First-principles data

## tetragonal Ba3 O9 Ti2 Zr1 in P4mm, No. 99
DFT-PBEsol results
E_form: -3.26 eV/atom

## rhombohedral Co1 Ge4 Ni1 in R-3m, No. 166
DFT (r2SCAN) results
theoretical band gap: 0.00 eV

## Cs2LiAlI6 in P4/mmm
MACE-MPA-0 (machine-learned potential) results
bulk modulus B: 13 GPa

## trigonal Al2 S1 Se3 Tl2 in P3m1, No. 156
PBE+D3(BJ) results
remark: doubtful
direction-averaged hole mass m_h (harmonic mean): 0.219 m0

## cubic Se4 Tl3 V1 in I-43m, No. 217, biaxial ε_∥ = -1.5%, (001) plane
LAK results
theoretical band gap: 1.74 eV

## orthorhombic Ge1 Si1 in Pmma, No. 51, biaxial ε_∥ = -2.4%, (100) plane
GW (G₀W₀@PBE) results
theoretical band gap: 0.57 eV
experiment: Si0.5Ge0.5 (alloy, amorphous): optical gap 1.43 eV (film, hydrogenated a-Si,Ge:H, about 50 at.% Ge, magnetron sputtered, Tauc plot)

## tetragonal O2 Zr1 in P42/nmc, No. 137
DFT-PBE results
static dielectric constant κ: 92.1
experiment: static permittivity 26 (tetragonal, ceramic, 298 K, at 100 kHz)

## InGa3N3Sb in P3m1
rev-vdW-DF2 results
cell parameter a: 3.202 Å
c-axis length: 14.39 Å
mass density: 6.337 g/cm3
average distance from each atom to its closest neighbor: 2.089 Å
shortest bond length from In to its first coordination sphere: 2.250 Å
maximum first-shell bond length around indium: 2.250 Å

## orthorhombic As1 Ga4 N3 in Amm2, No. 38, pressurized to 1.5 GPa
DFT (r2SCAN) results
volume per atom: 13.8 A^3/atom

## monoclinic As2 Mn3 P2 W1 in Pm, No. 6, biaxial ε_∥ = +1.2%, (001) plane
PET-OMat-S (machine-learned potential) results
E_strain: 2.798 meV/atom
mean in-plane stress σ_∥ (positive = tensile): 2.615 GPa

## KBe2BO3Cl2 in R32
SevenNet-l3i5 (machine-learned potential) results
bulk modulus B: 48 GPa

## tetragonal Cd2 Mg3 O5 in I4/mmm, No. 139, biaxial ε_∥ = -1.2%, (100) plane
PET-OMAD-S (machine-learned potential) results
E_strain: 2.897 meV/atom
mean in-plane stress σ_∥ (positive = tensile): -3.506 GPa